DFT results

With revPBE, we obtain for Co1 Rh1 [R-3m, no. 166] a net magnetization of 0.00 μB/atom.

Calculations on Pb2SeTe [Pm] (-1.5% biaxial strain in the (010) plane) with GFN1-xTB (tight binding) yield a V/N of 27.8 Å³/atom.